Calculated properties

| formula | symmetry | theory | computed band gap Eg [eV] |
|---|---|---|---|
| B7P2As3Sb2 | R3m | HSE06 | 0.98 |
| CdSiPSb | I212121 | B3PW91 | 1.45 |